Relaxed structures from a DFT study of interstitial B at the 30° Shockley partial in Ge (Fd-3m)

They can include metastable forms and reference structures, such as a clean host or a free molecule. Learned potentials proposed many of the starting structures, and made any amorphous part.

The defect in the perfect supercell (BGe576, net moment 1 μB), relaxed in r2SCAN:
577
Lattice="20.8635 -19.6703 0 20.8635 19.6703 0 0 0 16.0607" pbc="T T T"
Ge 20.865 -17.215 0.007
Ge 23.184 -16.393 0.003
Ge 16.229 -13.935 0.005
Ge 18.547 -13.116 0.003
Ge 11.593 -10.654 0.006
Ge 18.547 -10.658 0
Ge 13.911 -9.835 0.003
Ge 13.907 -7.377 0.002
Ge 9.271 -6.555 0.007
Ge 9.271 -4.097 0.005
Ge 4.633 -3.274 0.01
Ge 11.589 -3.277 0.001
Ge 4.64 -0.813 0.006
Ge 39.407 -0.823 0.022
Ge 6.96 0.013 0.002
Ge 34.768 -0.004 0.01
Ge 27.816 2.462 -0.001
Ge 34.773 2.456 0.006
Ge 23.183 3.276 -0.001
Ge 30.133 3.285 0
Ge 37.091 3.276 0.008
Ge 23.186 5.734 0.005
Ge 30.137 5.742 0.004
Ge 18.555 6.55 0.003
Ge 25.502 6.557 0.005
Ge 32.456 6.558 0.005
Ge 18.559 9.008 0.005
Ge 25.505 9.016 0.01
Ge 20.874 9.832 0.018
Ge 27.821 9.837 0.008
Ge 20.838 12.29 0.025
Ge 27.816 12.296 0.011
Ge 23.165 13.112 0.014
Ge 23.177 15.57 0.016
Ge 18.54 16.389 0.036
Ge 20.862 19.666 0.014
Ge 37.085 -4.112 0.058
Ge 16.454 13.133 0.419
Ge 10.494 9.862 1.949
Ge 19.707 -16.392 2.014
Ge 19.708 -13.934 2.01
Ge 26.677 -13.922 1.998
Ge 15.07 -13.114 2.012
Ge 22.027 -13.115 2.006
Ge 15.07 -10.656 2.01
Ge 22.027 -10.657 2.002
Ge 29.024 -10.638 1.975
Ge 10.434 -9.833 2.013
Ge 17.387 -9.837 2.007
Ge 24.345 -9.836 1.997
Ge 10.43 -7.375 2.014
Ge 17.381 -7.379 2.006
Ge 24.331 -7.379 1.996
Ge 31.289 -7.354 1.978
Ge 12.747 -6.556 2.01
Ge 19.698 -6.56 2.002
Ge 26.644 -6.554 1.992
Ge 33.604 -6.514 1.956
Ge 5.794 -4.095 2.017
Ge 12.747 -4.098 2.008
Ge 19.7 -4.102 2.002
Ge 26.65 -4.096 1.997
Ge 33.598 -4.059 2
Ge 8.113 -3.273 2.012
Ge 15.065 -3.279 2.005
Ge 22.018 -3.282 1.999
Ge 28.965 -3.27 1.997
Ge 35.923 -3.259 2.046
Ge 1.17 -0.811 2.022
Ge 8.116 -0.813 2.009
Ge 15.067 -0.821 2.003
Ge 22.021 -0.824 2.001
Ge 28.97 -0.813 2.001
Ge 35.926 -0.805 2.027
Ge 3.486 0.009 2.015
Ge 10.434 0.01 2.004
Ge 17.387 -0.006 2.002
Ge 24.337 0 2.001
Ge 31.286 0.012 2.005
Ge 38.248 0.004 2.025
Ge 3.488 2.467 2.009
Ge 10.44 2.471 1.999
Ge 17.391 2.45 2.003
Ge 24.341 2.457 2.006
Ge 31.292 2.468 2.008
Ge 38.251 2.461 2.018
Ge 5.807 3.29 2.004
Ge 12.757 3.297 1.994
Ge 19.709 3.269 2.005
Ge 26.658 3.281 2.007
Ge 33.613 3.279 2.013
Ge 19.713 5.726 2.01
Ge 26.661 5.739 2.012
Ge 33.615 5.737 2.012
Ge 12.766 5.762 1.983
Ge 8.136 6.574 1.99
Ge 15.094 6.555 2.002
Ge 22.029 6.551 2.014
Ge 28.978 6.561 2.012
Ge 15.137 9.013 2.039
Ge 22.037 9.009 2.022
Ge 28.98 9.019 2.015
Ge 24.35 9.836 2.019
Ge 24.338 12.294 2.024
Ge 26.657 13.117 2.017
Ge 19.725 15.583 2.044
Ge 22.038 16.403 2.03
Ge 17.453 9.824 2.054
Ge 19.876 13.132 2.122
Ge 17.631 12.267 2.294
Ge 20.869 -17.209 4.022
Ge 23.189 -16.388 4.017
Ge 16.229 -13.932 4.021
Ge 23.191 -13.93 4.012
Ge 18.548 -13.115 4.017
Ge 25.511 -13.109 4.006
Ge 11.594 -10.653 4.02
Ge 18.547 -10.657 4.014
Ge 25.518 -10.651 3.998
Ge 13.911 -9.835 4.018
Ge 20.865 -9.838 4.009
Ge 27.843 -9.829 3.986
Ge 13.903 -7.377 4.018
Ge 20.857 -7.381 4.007
Ge 27.814 -7.372 3.992
Ge 9.272 -6.553 4.022
Ge 16.22 -6.558 4.013
Ge 23.172 -6.56 4.002
Ge 30.129 -6.544 3.987
Ge 9.271 -4.094 4.02
Ge 16.223 -4.1 4.012
Ge 23.176 -4.102 4.005
Ge 30.128 -4.087 4.003
Ge 37.101 -4.084 4.045
Ge 4.646 -3.271 4.029
Ge 11.589 -3.274 4.015
Ge 18.541 -3.282 4.009
Ge 25.491 -3.277 4.004
Ge 32.443 -3.256 4.011
Ge 4.644 -0.813 4.024
Ge 11.591 -0.814 4.012
Ge 18.544 -0.825 4.01
Ge 25.496 -0.819 4.008
Ge 32.447 -0.801 4.014
Ge 39.413 -0.814 4.032
Ge 0.005 0.004 4.028
Ge 6.961 0.008 4.018
Ge 13.909 0.007 4.008
Ge 20.862 -0.005 4.009
Ge 27.812 0.006 4.009
Ge 34.767 0.011 4.032
Ge 6.963 2.467 4.013
Ge 13.913 2.468 4.004
Ge 20.867 2.452 4.012
Ge 27.817 2.463 4.014
Ge 34.771 2.467 4.025
Ge 9.281 3.289 4.008
Ge 16.236 3.274 4.011
Ge 23.183 3.276 4.015
Ge 30.134 3.286 4.016
Ge 37.091 3.281 4.025
Ge 9.287 5.749 4.001
Ge 16.247 5.731 4.01
Ge 23.188 5.734 4.021
Ge 30.137 5.743 4.019
Ge 18.57 6.538 4.029
Ge 11.606 6.572 3.995
Ge 25.503 6.559 4.021
Ge 32.456 6.559 4.02
Ge 11.603 9.033 3.985
Ge 18.601 8.991 4.043
Ge 25.508 9.017 4.027
Ge 13.926 9.839 4.003
Ge 20.908 9.827 4.047
Ge 27.823 9.84 4.023
Ge 13.945 12.297 3.951
Ge 27.818 12.298 4.027
Ge 23.196 15.576 4.04
Ge 18.557 16.399 4.045
Ge 20.968 12.284 4.115
Ge 16.258 13.13 4.115
Ge 23.254 13.119 4.073
Ge 19.707 -16.392 6.029
Ge 19.709 -13.934 6.024
Ge 26.666 -13.93 6.015
Ge 15.07 -13.113 6.029
Ge 22.028 -13.114 6.02
Ge 15.069 -10.655 6.026
Ge 22.029 -10.657 6.014
Ge 28.985 -10.65 6.004
Ge 10.436 -9.833 6.029
Ge 17.387 -9.837 6.022
Ge 24.349 -9.836 6.007
Ge 10.428 -7.374 6.032
Ge 17.378 -7.38 6.019
Ge 24.332 -7.378 6.006
Ge 31.297 -7.371 5.984
Ge 12.746 -6.555 6.026
Ge 19.693 -6.562 6.012
Ge 26.648 -6.555 5.997
Ge 33.621 -6.553 5.958
Ge 5.801 -4.094 6.039
Ge 12.746 -4.096 6.024
Ge 19.7 -4.105 6.014
Ge 26.651 -4.096 6.009
Ge 33.611 -4.093 6.005
Ge 8.117 -3.273 6.031
Ge 15.064 -3.277 6.019
Ge 22.016 -3.284 6.011
Ge 28.966 -3.27 6.008
Ge 35.929 -3.272 6.044
Ge 1.162 -0.819 6.036
Ge 8.117 -0.815 6.026
Ge 15.066 -0.818 6.017
Ge 22.021 -0.827 6.013
Ge 28.97 -0.812 6.016
Ge 35.931 -0.815 6.036
Ge 3.48 0.003 6.031
Ge 10.434 0.006 6.021
Ge 17.386 -0.006 6.018
Ge 24.336 0 6.014
Ge 31.287 0.012 6.02
Ge 38.25 0.002 6.038
Ge 3.482 2.461 6.025
Ge 10.436 2.465 6.016
Ge 17.392 2.452 6.018
Ge 24.343 2.457 6.02
Ge 31.292 2.469 6.024
Ge 38.252 2.46 6.032
Ge 5.8 3.282 6.02
Ge 12.754 3.284 6.013
Ge 19.712 3.265 6.024
Ge 26.658 3.283 6.021
Ge 33.611 3.285 6.031
Ge 12.757 5.744 6.007
Ge 19.721 5.72 6.033
Ge 26.662 5.74 6.027
Ge 33.614 5.741 6.029
Ge 22.036 6.548 6.035
Ge 8.122 6.562 6.009
Ge 15.078 6.556 6.009
Ge 28.978 6.565 6.026
Ge 15.084 9.016 6.011
Ge 28.983 9.022 6.029
Ge 10.44 9.841 5.996
Ge 17.407 9.825 6.027
Ge 24.363 9.834 6.044
Ge 22.029 16.393 6.044
Ge 22.05 9.005 6.051
Ge 17.404 12.284 6.098
Ge 24.384 12.292 6.075
Ge 19.722 13.112 6.071
Ge 26.688 13.118 6.053
Ge 19.712 15.571 6.053
Ge 20.865 -17.214 8.037
Ge 23.183 -16.393 8.033
Ge 16.229 -13.935 8.036
Ge 23.185 -13.935 8.028
Ge 18.548 -13.116 8.033
Ge 25.503 -13.114 8.023
Ge 11.594 -10.653 8.038
Ge 18.548 -10.658 8.029
Ge 25.501 -10.656 8.018
Ge 13.911 -9.835 8.034
Ge 20.867 -9.839 8.024
Ge 27.818 -9.834 8.01
Ge 13.906 -7.377 8.033
Ge 20.849 -7.381 8.017
Ge 27.804 -7.376 8
Ge 9.278 -6.554 8.049
Ge 16.223 -6.559 8.028
Ge 23.16 -6.559 8.007
Ge 30.12 -6.552 7.985
Ge 9.272 -4.096 8.039
Ge 16.223 -4.1 8.026
Ge 23.172 -4.101 8.018
Ge 30.125 -4.093 8.011
Ge 37.088 -4.103 8.05
Ge 4.635 -3.278 8.045
Ge 11.589 -3.276 8.033
Ge 18.543 -3.288 8.023
Ge 25.487 -3.275 8.013
Ge 32.444 -3.274 8.01
Ge 4.636 -0.819 8.039
Ge 11.59 -0.817 8.029
Ge 18.547 -0.832 8.021
Ge 25.493 -0.818 8.021
Ge 32.449 -0.814 8.021
Ge 39.407 -0.824 8.046
Ge 6.954 0.002 8.033
Ge 13.909 0.001 8.025
Ge 20.866 -0.015 8.022
Ge 27.808 0.009 8.02
Ge 34.767 0.004 8.04
Ge 20.874 2.439 8.024
Ge 6.957 2.46 8.029
Ge 13.911 2.46 8.022
Ge 27.815 2.466 8.027
Ge 34.772 2.461 8.037
Ge 9.275 3.281 8.024
Ge 16.231 3.275 8.023
Ge 23.187 3.272 8.031
Ge 30.13 3.294 8.027
Ge 37.091 3.277 8.039
Ge 9.277 5.74 8.019
Ge 16.233 5.735 8.02
Ge 23.194 5.729 8.039
Ge 30.136 5.748 8.033
Ge 18.554 6.546 8.031
Ge 11.595 6.56 8.015
Ge 25.508 6.556 8.039
Ge 32.456 6.559 8.038
Ge 11.596 9.019 8.007
Ge 18.556 9.006 8.036
Ge 25.519 9.014 8.046
Ge 13.916 9.835 8.012
Ge 20.874 9.831 8.047
Ge 27.831 9.838 8.043
Ge 13.899 12.294 7.982
Ge 20.862 19.667 8.043
Ge 20.867 12.289 8.081
Ge 27.826 12.296 8.062
Ge 16.219 13.107 8.072
Ge 23.185 13.111 8.063
Ge 23.181 15.57 8.054
Ge 18.543 16.388 8.056
Ge 19.704 -16.397 10.045
Ge 19.706 -13.938 10.041
Ge 26.66 -13.935 10.031
Ge 15.071 -13.115 10.043
Ge 22.024 -13.118 10.037
Ge 15.071 -10.656 10.041
Ge 22.024 -10.66 10.033
Ge 28.974 -10.656 10.019
Ge 10.437 -9.834 10.047
Ge 17.389 -9.838 10.037
Ge 24.341 -9.838 10.027
Ge 17.382 -7.379 10.036
Ge 24.308 -7.381 10.01
Ge 31.258 -7.377 9.992
Ge 12.752 -6.556 10.044
Ge 19.699 -6.561 10.031
Ge 26.612 -6.553 9.99
Ge 33.573 -6.563 9.972
Ge 12.748 -4.098 10.04
Ge 19.7 -4.104 10.031
Ge 26.642 -4.095 10.018
Ge 33.597 -4.1 10.015
Ge 8.108 -3.279 10.047
Ge 15.066 -3.28 10.035
Ge 22.017 -3.284 10.029
Ge 28.956 -3.265 10.011
Ge 35.916 -3.281 10.048
Ge 8.111 -0.82 10.042
Ge 15.067 -0.823 10.032
Ge 22.022 -0.827 10.033
Ge 28.966 -0.809 10.024
Ge 35.924 -0.823 10.047
Ge 3.473 -0.004 10.046
Ge 10.429 0.001 10.037
Ge 17.389 -0.015 10.027
Ge 24.337 -0.002 10.032
Ge 31.28 0.024 10.015
Ge 17.395 2.438 10.021
Ge 3.476 2.455 10.041
Ge 10.432 2.459 10.033
Ge 24.343 2.455 10.038
Ge 31.29 2.477 10.03
Ge 38.249 2.452 10.048
Ge 5.794 3.276 10.036
Ge 12.75 3.278 10.03
Ge 19.714 3.254 10.027
Ge 26.659 3.28 10.038
Ge 33.615 3.276 10.047
Ge 12.751 5.737 10.025
Ge 19.721 5.706 10.025
Ge 26.664 5.738 10.045
Ge 33.617 5.736 10.046
Ge 22.03 6.55 10.042
Ge 8.114 6.556 10.027
Ge 15.07 6.552 10.026
Ge 28.98 6.561 10.045
Ge 15.068 9.014 10.026
Ge 22.044 9.01 10.044
Ge 10.427 9.835 10.011
Ge 17.391 9.82 10.039
Ge 24.354 9.834 10.047
Ge 10.437 -7.376 10.051
Ge 5.788 -4.099 10.054
Ge 1.154 -0.827 10.051
Ge 38.245 -0.007 10.053
Ge 28.983 9.018 10.05
Ge 17.372 12.28 10.071
Ge 24.316 12.292 10.082
Ge 19.691 13.102 10.088
Ge 26.642 13.113 10.064
Ge 19.693 15.561 10.068
Ge 22.012 16.384 10.06
Ge 23.181 -16.397 12.049
Ge 23.184 -13.938 12.045
Ge 18.547 -13.118 12.048
Ge 25.502 -13.116 12.04
Ge 18.547 -10.659 12.046
Ge 25.504 -10.658 12.037
Ge 13.913 -9.835 12.05
Ge 20.865 -9.839 12.041
Ge 27.822 -9.834 12.031
Ge 13.91 -7.377 12.05
Ge 20.857 -7.381 12.039
Ge 27.742 -7.376 11.993
Ge 16.226 -6.558 12.045
Ge 23.173 -6.561 12.032
Ge 30.028 -6.541 11.951
Ge 16.225 -4.1 12.043
Ge 23.175 -4.103 12.036
Ge 30.107 -4.084 12.016
Ge 11.588 -3.278 12.047
Ge 18.543 -3.283 12.04
Ge 25.49 -3.278 12.031
Ge 32.415 -3.227 11.988
Ge 11.589 -0.82 12.044
Ge 18.545 -0.826 12.039
Ge 25.496 -0.82 12.038
Ge 32.435 -0.782 12.021
Ge 6.948 -0.002 12.049
Ge 13.907 -0.003 12.04
Ge 20.863 -0.006 12.04
Ge 27.812 0.005 12.037
Ge 6.953 2.457 12.044
Ge 13.91 2.455 12.036
Ge 20.867 2.451 12.043
Ge 27.817 2.462 12.044
Ge 16.237 3.249 12.025
Ge 9.272 3.279 12.04
Ge 23.183 3.275 12.045
Ge 30.134 3.284 12.045
Ge 9.274 5.739 12.035
Ge 16.244 5.698 12.013
Ge 18.563 6.512 12.027
Ge 11.592 6.558 12.033
Ge 11.585 9.02 12.024
Ge 18.604 8.959 11.996
Ge 13.903 9.831 12.031
Ge 20.888 9.829 12.046
Ge 13.846 12.299 11.984
Ge 16.159 13.114 12.035
Ge 20.862 -17.219 12.053
Ge 16.229 -13.937 12.051
Ge 11.596 -10.655 12.053
Ge 9.27 -6.556 12.055
Ge 9.27 -4.098 12.052
Ge 37.075 -4.105 12.056
Ge 4.621 -3.285 12.061
Ge 4.629 -0.825 12.055
Ge 39.402 -0.832 12.062
Ge 34.771 -0.012 12.061
Ge 34.774 2.45 12.057
Ge 37.091 3.274 12.055
Ge 23.187 5.733 12.051
Ge 30.138 5.741 12.051
Ge 25.503 6.557 12.052
Ge 32.457 6.557 12.052
Ge 25.504 9.015 12.058
Ge 27.82 9.837 12.056
Ge 20.778 12.284 12.139
Ge 27.815 12.295 12.061
Ge 23.124 13.102 12.094
Ge 23.162 15.56 12.071
Ge 18.533 16.378 12.078
Ge 20.856 19.662 12.059
Ge 33.337 -6.443 13.806
Ge 26.666 -13.933 14.048
Ge 22.024 -10.659 14.049
Ge 28.996 -10.648 14.044
Ge 24.343 -9.838 14.044
Ge 24.328 -7.379 14.042
Ge 31.115 -7.369 13.955
Ge 19.701 -6.561 14.047
Ge 26.64 -6.555 14.032
Ge 19.701 -4.103 14.047
Ge 26.646 -4.097 14.039
Ge 33.545 -4.022 14
Ge 22.019 -3.283 14.045
Ge 28.961 -3.27 14.034
Ge 15.067 -0.821 14.048
Ge 22.022 -0.825 14.047
Ge 28.969 -0.813 14.044
Ge 17.387 -0.006 14.047
Ge 24.338 -0.001 14.047
Ge 31.285 0.011 14.044
Ge 10.428 2.453 14.047
Ge 17.39 2.451 14.046
Ge 12.742 3.265 14.045
Ge 12.739 5.718 14.041
Ge 15.067 6.466 14.017
Ge 8.122 6.564 14.044
Ge 15.12 8.892 13.957
Ge 17.429 9.695 13.988
Ge 10.456 9.855 14.042
Ge 19.702 -16.4 14.06
Ge 19.705 -13.94 14.056
Ge 15.07 -13.115 14.058
Ge 22.024 -13.118 14.052
Ge 15.071 -10.656 14.057
Ge 10.434 -9.834 14.059
Ge 17.388 -9.837 14.053
Ge 10.431 -7.376 14.06
Ge 17.384 -7.379 14.052
Ge 12.748 -6.556 14.056
Ge 5.79 -4.099 14.064
Ge 12.748 -4.098 14.054
Ge 8.108 -3.279 14.059
Ge 15.066 -3.279 14.05
Ge 35.909 -3.33 14.074
Ge 35.927 -0.856 14.075
Ge 1.142 -0.843 14.067
Ge 8.11 -0.821 14.056
Ge 3.465 -0.011 14.062
Ge 10.426 -0.004 14.052
Ge 38.242 -0.015 14.07
Ge 38.246 2.447 14.063
Ge 3.476 2.451 14.057
Ge 24.342 2.457 14.052
Ge 31.292 2.467 14.053
Ge 5.796 3.277 14.052
Ge 19.708 3.27 14.051
Ge 26.658 3.28 14.053
Ge 33.613 3.278 14.059
Ge 19.712 5.728 14.054
Ge 26.661 5.738 14.058
Ge 33.616 5.736 14.059
Ge 22.028 6.553 14.059
Ge 28.978 6.56 14.058
Ge 22.027 9.011 14.066
Ge 28.98 9.018 14.061
Ge 24.343 9.834 14.066
Ge 17.006 12.097 14.09
Ge 24.332 12.292 14.074
Ge 26.651 13.113 14.067
Ge 19.655 15.514 14.092
Ge 21.984 16.36 14.076
Ge 19.483 13.04 14.151
B 15.389 11.767 15.501
Ge 13.582 12.537 15.79
Ge 27.826 -9.831 16.045
Ge 27.796 -7.373 16.045
Ge 30.105 -6.542 16.036
Ge 30.114 -4.086 16.045
Ge 25.492 -3.278 16.05
Ge 32.427 -3.256 16.05
Ge 16.238 5.724 16.05
Ge 9.323 5.788 16.046
Ge 11.651 6.658 16.036
Ge 11.794 9.165 16.014
Ge 14.32 9.964 15.999
Ge 23.186 -13.935 16.059
Ge 25.506 -13.112 16.054
Ge 25.507 -10.655 16.051
Ge 20.865 -9.838 16.056
Ge 20.857 -7.38 16.055
Ge 16.224 -6.558 16.059
Ge 23.173 -6.559 16.05
Ge 16.224 -4.1 16.058
Ge 23.176 -4.101 16.052
Ge 18.543 -3.283 16.055
Ge 11.59 -0.818 16.059
Ge 18.545 -0.825 16.055
Ge 25.496 -0.82 16.054
Ge 32.443 -0.802 16.056
Ge 13.909 0 16.056
Ge 20.863 -0.006 16.055
Ge 27.812 0.005 16.054
Ge 6.973 2.478 16.058
Ge 13.911 2.459 16.053
Ge 20.867 2.451 16.058
Ge 9.295 3.313 16.053
Ge 16.233 3.269 16.056
